{"formula": "tetragonal P42/nmc ZrO₂ with Ti substituting 37.5% of the cations", "case": "stress-free, one quasi-random Zr20Ti12O64 cell", "xc": "r²SCAN", "remark": "the same calculation in r2SCAN+rVV10 missed its lab check; the tetragonal cell is distorted, and is tetragonal only on average", "mean static permittivity (at fixed strain)": 44.9, "lowest principal static permittivity (at fixed strain)": 21.5, "middle principal static permittivity (at fixed strain)": 49.1, "highest principal static permittivity (at fixed strain)": 64.2}
{"formula": "the aqueous cleavage of the Si-O bond of Si(OH)3-OGa(OH)2(H2O) (a cluster model of a silicate of Ga) by OH⁻", "case": "3 further explicit waters, etchant at 1 mol/L, associative path", "xc": "ωB97M-V/SMD//B3LYP-D4", "remark": "this method missed its lab check; the metal has fewer neighbors than in many solids, so may react far more easily than its film; the metal may hold too few waters; forms with a further bridge, which can be much lower, were left out", "gas-phase electronic part of the Gibbs energy barrier at 25 °C [kJ/mol]": 141.6, "continuum solvation part of the Gibbs energy barrier at 25 °C [kJ/mol]": -30.3, "zero-point part of the Gibbs energy barrier at 25 °C [kJ/mol]": -9.2, "thermal enthalpy part of the Gibbs energy barrier at 25 °C [kJ/mol]": -2.9, "entropic (-TΔS) part of the Gibbs energy barrier at 25 °C [kJ/mol]": 5.3}
{"formula": "amorphous form of Ga₂O₃", "case": "O atom (bonded to 3 Ga; 3.59 Å from the defect) at an O vacancy (charge +2; the missing O was bonded to 3 Ga; nearest metals Ga at 1.8 Å, Ga at 2.2 Å, Ga at 2.4 Å, Ga at 2.4 Å and Ga at 3.2 Å)", "xc": "r²SCAN", "remark": "such values missed their lab check; a learned potential made the glass; includes a lasting rearrangement of the glass", "quadrupole coupling C_Q of ¹⁷O [MHz]": 6.11, "field-gradient asymmetry η": 0.43}
{"formula": "bare a-InGaZnO₄ surface", "case": "C atom (bonded to 3 H and C; one of 3 alike) of intact adsorbed dicobalt hexacarbonyl tert-butylacetylene, coverage 0.86 per nm²", "xc": "r2SCAN ΔSCF on r2SCAN+rVV10 geometries", "remark": "not checked against measurements; one small patch, and a learned potential made the glass", "core-level C 1s binding-energy shift (relative to C bonded to 3 H and C in gaseous CCTBA) [eV]": -0.10, "initial-state part of the C 1s shift (relative to C bonded to 3 H and C in gaseous CCTBA) [eV]": 0.56, "final-state (screening) part of the C 1s shift (relative to C bonded to 3 H and C in gaseous CCTBA) [eV]": -0.66}
{"formula": "LaRhIn", "sg": "P-62m", "case": "r2SCAN structure", "xc": "r2SCAN + spin-orbit coupling + Boltzmann transport with a constant mean free path", "remark": "not checked against measurements", "transverse orbital magnetoresistance Δρ/ρ (averaged over three axes, with field times mean free path at 100 T nm) [%]": 2.9, "transverse orbital magnetoresistance Δρ/ρ (averaged over three axes, with field times mean free path at 1000 T nm) [%]": 65, "longitudinal orbital magnetoresistance Δρ/ρ (averaged over three axes, with field times mean free path at 100 T nm) [%]": 1.7, "longitudinal orbital magnetoresistance Δρ/ρ (averaged over three axes, with field times mean free path at 1000 T nm) [%]": 31}
{"formula": "substitutional P on Al sites at the Σ3 (111)[11̄0] STGB in CsCl-structured NiAl", "case": "1.76 solute atoms per nm²", "xc": "r²SCAN", "remark": "not checked against measurements", "segregation energy from the same sort of site in bulk NiAl (negative if bound) (most stable site) [eV]": -0.61}
{"formula": "Mo substituting for Cu at the (101)[010] symmetric tilt grain boundary in θ-CuAl₂", "case": "1.08 solute atoms per nm²", "xc": "r2SCAN + Landauer transport", "remark": "this method missed its lab check on pure metals' clean boundaries; a lower structure of the clean boundary exists; may not be converged", "specific resistance added to the clean boundary's [fΩ m²]": 0.283, "specific resistance [fΩ m²]": 0.952, "mean electron reflection probability [%]": 48.2, "Landauer conductance per area [×10¹⁵ S/m²]": 0.5063}
{"formula": "dissociation of Co(CH₂CHCH₂)(CO)* into Co(CO)* and CH₂CHCH₂* on the Co/Si-terminated CoSi(100) surface precovered with 12.8 Si atoms per nm²", "case": "1.17 nm² cell", "xc": "rev-vdW-DF2", "remark": "this method puts whole depositions too far uphill; the surface itself rearranges", "reaction energy (each species adsorbed separately) [eV]": -0.74}
{"formula": "Cl atom loss on electron ionization of gaseous Ti(GeH₃)Cl₃ leaving a rearranged Ti(GeH₃)Cl₂⁺ cation and 2 free electrons", "xc": "PBE0-D3(BJ)//ωB97X-D3(BJ)", "remark": "not checked against measurements; a ground state's spin is unsure", "thermochemical threshold energy at 0 K [eV]": 12.01}
{"formula": "amorphous oxide with a metal composition of In:Ga:Zn = 4:2:3", "case": "O atom (neighbours Zn at 1.89 Å (which has 4 O), In at 2.07 Å (4 O), In at 2.15 Å (6 O); 2.56 Å from the defect) at interstitial H (charge -1; as H on metal; nearest metals In at 1.8 Å, In at 2.0 Å, Ga at 2.8 Å, Zn at 3.3 Å and Zn at 3.4 Å)", "xc": "LAK on r2SCAN geometries", "remark": "such values missed their lab check; a learned potential made the glass; usually not the lowest form at this charge; includes a lasting rearrangement of the glass", "quadrupole coupling C_Q of ¹⁷O [MHz]": 3.99, "field-gradient asymmetry η": 0.02}
{"formula": "2nd TS of Si-O scission in SiO₂ wet etching (etchant HF, water solvent, cluster model Si(OH)₃-OSiF₃)", "case": "3 further explicit waters, etchant at 1 mol/L, associative path; at this point: Si-O breaks and H transfer", "xc": "B3LYP-D4/C-PCM", "Si-O distance (bond to the leaving group) [Å]": 2.295, "magnitude of the imaginary frequency [cm-1]": 146}
{"formula": "hexagonal MoP", "sg": "P6̄m2, hexagonal", "case": "free-standing 1.11 nm thick (0001) film, 7 atomic layers, both faces Mo-terminated", "xc": "PBEsol on rescaled r2SCAN geometries", "remark": "not checked against measurements", "excess energy over the bulk crystal (0 K, surplus atoms referred to Mo metal) [eV/atom]": 0.562, "excess energy per nominal surface area (0 K, surplus atoms referred to Mo metal) [J/m²]": 3.53}